DFT results

Pt6Fe7 [R-3m, rhombohedral] by r²SCAN => formation energy -0.19 eV per atom
Nb5Ti [Cmmm, orthorhombic] by r2SCAN, from the optical spectrum => plasma energy of the free electrons 6.35 eV